Computed values

| Crystal | System | Method | Remark | Result |
|---|---|---|---|---|
| hydrolysis of the Ge-Ge bond in GeH2(GeH3)-GeH3 (a cluster model of germanium) in aqueous solution | no further explicit solvent waters, etchant at 1 M, direct pathway, no adduct | r2SCAN-D4/SMD//B3LYP-D4 | this method missed its lab check; the change with temperature is unreliable; ωB97M-V's barriers for Ge and SiGe are far above those from measured etch rates | base-10 logarithm of the per-bond Eyring rate (s⁻¹) in neat water at 80 °C -16.3; base-10 logarithm of the per-bond Eyring rate (s⁻¹) in neat water at 160 °C -11.6 |
| the aqueous oxidation of the Ge-Si bond of GeH2(SiH3)-SiH3 (a cluster model of SiGe) by H2O2 | 6 further explicit waters, etchant at 1 mol/L, multistep oxidation | PBE0-D3(BJ)/SMD//B3LYP-D4 | this method missed its lab check; the change with temperature is unreliable; a lower path may exist; ωB97M-V's barriers for Ge and SiGe are far above those from measured etch rates | common logarithm of the transition-state theory (TST) rate per bond per second in 1 molar etchant at 80 °C -6.9 |
| hydrolytic Si–Si scission of Si(OH)3-Si(SiH3)2GeH3, a cluster model for SiGe, in water | neat H₂O, associative path, 3 added explicit H₂O | r2SCAN-D4/SMD//B3LYP-D4 | this method missed its lab check; the change with temperature is unreliable | base-10 logarithm of the per-bond Eyring rate (s⁻¹) in neat water at 80 °C 1.7; base-10 logarithm of the per-bond Eyring rate (s⁻¹) in neat water at 160 °C 2.4 |
| Si–Si bond cleavage in the silicon cluster model SiHF2-SiH3 by HF2⁻ in the presence of NH4⁺ in aqueous solution | with 3 extra water molecules treated explicitly, 1 mol L⁻¹ preassembled etchant, via an associative pathway | r2SCAN-D4/SMD//B3LYP-D4 | this method missed its lab check; the change with temperature is unreliable | log10 of the pseudo-first-order Eyring rate constant per bond in s⁻¹ at 80 °C and 1 mol/L preassociated etchant 2.9 |
| the aqueous cleavage of the Si-O bond of Si(OH)F2-OSiH3 (a cluster model of SiO2) by water | no further explicit waters, etchant at 1 mol/L, associative path | PBE0-D3(BJ)/SMD//B3LYP-D4 | this method missed its lab check; the change with temperature is unreliable | base-10 logarithm of the per-bond Eyring rate (s⁻¹) in neat water at 80 °C -5.2; base-10 logarithm of the per-bond Eyring rate (s⁻¹) in neat water at 160 °C -2.8 |
| breaking of the W-O bond in a cluster model of WO3, WO2(OH)-OWO2OH, on reaction with HF in the aqueous phase | 4 extra explicit H2O, [etchant] = 1 M, incoming ligand coordinates to the metal first | PBE0-D3(BJ)/SMD//B3LYP-D4 | this method missed its lab check; the change with temperature is unreliable; the metal has fewer neighbors than in many solids, so may react far more easily than its film; the metal may hold too few waters; ωB97M-V's barriers on metals are below measured ones; forms with a further bridge, which can be much lower, were left out | common logarithm of the transition-state theory (TST) rate per bond per second in 1 molar etchant at 80 °C 5.3 |
| Si–Si bond cleavage in the silicon cluster model SiH(OH)2-SiH3 by HF2⁻ in the presence of NH4⁺ in aqueous solution | with 3 extra water molecules treated explicitly, 1 mol L⁻¹ preassembled etchant, via an associative pathway | DLPNO-CCSD(T)/CBS//B3LYP-D4 plus ωB97M-V/SMD solvation | this method missed its lab check; the change with temperature is unreliable | log10 of the pseudo-first-order Eyring rate constant per bond in s⁻¹ at 80 °C and 1 mol/L preassociated etchant 1.5 |
| aqueous cleavage of the Si-H bond of Si(CH3)3-H (a cluster model of hydrogen-rich SiC or SiCO) by HF | 3 additional explicit water molecules, 1 M etchant, direct pathway without adduct formation | LC-ωPBE-D3(BJ)/SMD//B3LYP-D4 | this method missed its lab check; the change with temperature is unreliable | common logarithm of the transition-state theory (TST) rate per bond per second in 1 molar etchant at 80 °C -8.0 |
| the aqueous cleavage of the Si-N bond of Si(CH3)2(NH2)-NHSiH3 (a cluster model of SiCN) by two HF | 3 further explicit waters, etchant at 1 mol/L, its parts already together, associative path | PBE0-D3(BJ)/SMD//B3LYP-D4 | this method missed its lab check; the change with temperature is unreliable; ωB97M-V's Si-N barriers are far below those from measured etch rates | log10 of the pseudo-first-order Eyring rate constant per bond in s⁻¹ at 80 °C and 1 mol/L preassociated etchant 7.0 |
| attack of aqueous HF2⁻, accompanied by NH4⁺, that breaks the Ge–Ge bond of the Ge cluster model Ge(GeH3)3-GeH3 | direct mechanism with no adduct intermediate, 3 additional explicit waters, preformed etchant complex at 1 mol/L | ωB97M-V/C-PCM//B3LYP-D4 | this method missed its lab check; the change with temperature is unreliable; ωB97M-V's barriers for Ge and SiGe are far above those from measured etch rates | log10 of the pseudo-first-order Eyring rate constant per bond in s⁻¹ at 80 °C and 1 mol/L preassociated etchant -14.7 |
| oxidation of the Si–H bond in the SiGe cluster model SiH(GeH3)(OH)–H by H2O2 in aqueous solution | reactants plus 3 explicit H2O, etchant conc. 1 M, multistep oxidative route | r2SCAN-D4/SMD//B3LYP-D4 | this method missed its lab check; the change with temperature is unreliable | common logarithm of the transition-state theory (TST) rate per bond per second in 1 molar etchant at 80 °C 0.8 |
| aqueous-phase oxidation of the germanium–silicon bond in Ge(SiH3)3-SiH3 (a model cluster for SiGe) using H2O2 as the oxidant along with HF | 3 extra waters included explicitly, relative to the preassociated etchant at 1 M, multistep oxidation path | ωB97M-V/C-PCM//B3LYP-D4 | this method missed its lab check; the change with temperature is unreliable; ωB97M-V's barriers for Ge and SiGe are far above those from measured etch rates | log10 of the pseudo-first-order Eyring rate constant per bond in s⁻¹ at 80 °C and 1 mol/L preassociated etchant -8.1 |
| aqueous cleavage of the Si-O bond of Si(C(CH3)3)(OH)2-OSiH3 (a cluster model of a low-k film or a silane's monolayer) by H3PO4 | explicit solvation by 3 further H2O, 1 mol dm⁻³ etchant, by an associative mechanism | LC-ωPBE-D3(BJ)/SMD//B3LYP-D4 | this method missed its lab check; the change with temperature is unreliable | common logarithm of the transition-state theory (TST) rate per bond per second in 1 molar etchant at 80 °C -3.6; common logarithm of the transition-state theory (TST) rate per bond per second in 1 molar etchant at 160 °C -2.6 |
| Si-Si oxidation step for Si in NH3/H2O2/H2O solution (cluster model: Si(SiH3)3-SiH3) | 3 extra waters included explicitly, relative to the preassociated etchant at 1 M, multistep oxidation path | PBE0-D3(BJ)/SMD//B3LYP-D4 | this method missed its lab check; the change with temperature is unreliable | log10 of the pseudo-first-order Eyring rate constant per bond in s⁻¹ at 80 °C and 1 mol/L preassociated etchant 1.2 |
| Si–Si bond of the Si cluster SiH(SiH3)F–SiH3 oxidized by aqueous CH3C(O)OOH in the presence of HF | 3 extra waters included explicitly, relative to the preassociated etchant at 1 M, multistep oxidation path | PBE0-D3(BJ)/SMD//B3LYP-D4 | this method missed its lab check; the change with temperature is unreliable | log10 of the pseudo-first-order Eyring rate constant per bond in s⁻¹ at 80 °C and 1 mol/L preassociated etchant 1.4 |
| wet chemical oxidation of the Al-P bond in AlP (cluster model Al(OH)2(H2O)-PH2) by aqueous Br2 | reactants plus 3 explicit H2O, etchant conc. 1 M, multistep oxidative route | ωB97M-V/C-PCM//B3LYP-D4 | this method missed its lab check; the change with temperature is unreliable; rough, as its top isn't a saddle; the metal has fewer neighbors than in many solids, so may react far more easily than its film; the metal may hold too few waters; ωB97M-V's barriers on metals are below measured ones | common logarithm of the transition-state theory (TST) rate per bond per second in 1 molar etchant at 80 °C 11.9 |